compound; system; functional; remark; O absorption energy relative to H2O(g) − H2(g) (negative if exothermic) [eV]; relative energy vs. surface O [eV]
subsurface O_i at the Si-terminated C49-TiSi2(021) surface; axes a < c < b, 1.2 O atoms/nm², most stable site up to 2.37 Å deep; r2SCAN+rVV10 on rescaled rev-vdW-DF2 geometries; "the same calculation in rev-vdW-DF2 missed its lab check on pure metals; the real surface would probably be partly covered by its own adatoms; metastable, as a structure with a displaced host atom lies lower"; 0.96; 2.28